Calculated properties

Formula & Symmetry & Case & Theory & Result \\
\hline
LaRh5Si2 & Immm & - & r²SCAN & net magnetic moment 0.0 μB per atom \\
Fe6Co & R-3m & - & r2SCAN+rVV10 & net magnetic moment 2.5 μB per atom \\
Al$_{3}$La$_{2}$Ni$_{7}$ & P2/m, No. 10 & (101) surface plane, non-spin-polarized & r2SCAN+rVV10 & surface energy 1.7 J/m² \\
CuDyIn & P$\bar{6}$2m, No. 189 & (0001) surface plane & r²SCAN & surface energy 1.4 J/m² \\